{"formula": "MgB2F8", "sg": "C2/m", "xc": "vdW-DF2", "heat of formation [eV/atom]": -3.23}